First-principles data

Crystal  Space group  Functional  Result
CdC10N2H8I2  Cmmm  r2SCAN+rVV10  number of 2p electrons per nitrogen atom in filled states 3.5; N 2p-band center vs. VBM (occupied states) -4.76 eV; number of 1s electrons per hydrogen atom in filled states 0.7; H 1s-band center vs. VBM (occupied states) -6.36 eV; number of 4d electrons per cadmium atom in filled states 10; Cd 4d-band center vs. VBM (occupied states) -7.50 eV
SnCo2Sc2  Immm  r²SCAN  number of 3d electrons per scandium atom in filled states 1.9; EF-referenced center of mass of the occupied Sc 3d partial DOS -1.75 eV; number of 3d electrons per cobalt atom in filled states 7.9; EF-referenced center of mass of the occupied Co 3d partial DOS -1.84 eV; number of 5s electrons per tin atom in filled states 1.4; EF-referenced center of mass of the occupied Sn 5s partial DOS -8.18 eV